Simulation summary

Si dangling bond back-bonded to two N and one O near the Si$_4$O$_5$N$_2$/Si(001) interface, 1.9 Å into the amorphous Si4O5N2 from interface 1, total charge 0, reaction: Si-H → bare Si + H on a nearby anion
functional: r²SCAN
remark: one path at one site in one model; not checked against measurements
E$_a$,fwd: 3.40 eV
activation energy of the reverse reaction: 0.53 eV
total-energy change from initial to final state: 2.87 eV

dangling bond of Ge3≡Ge• type near the Ge(001)/GeO$_2$ interface, 1.5 Å into the Ge from interface 2, total charge +1, reaction: Ge-H + H in a bond of the channel → bare Ge + H2
functional: r²SCAN
remark: one path at one site in one model; an end point may not be fully relaxed; more than one step, with one saddle converged; not checked against measurements
E$_a$,fwd: 0.71 eV